{"compound": "GdCuO₃", "space_group": "R-3c", "method": "DFT-r2SCAN", "elastic tensor component C11 [GPa]": 299, "elastic tensor component C12 [GPa]": 165, "elastic tensor component C13 [GPa]": 136, "elastic tensor component C33 [GPa]": 233, "elastic tensor component C44 [GPa]": 101, "elastic tensor component C14 [GPa]": -16.9}